DFT results

MgIrAs2 (R3m) by DFT (PBE) → density of states within about 0.2 eV of the Fermi energy 0.537 states/eV per atom, Fermi-surface average of vF 4.736 10⁵ m/s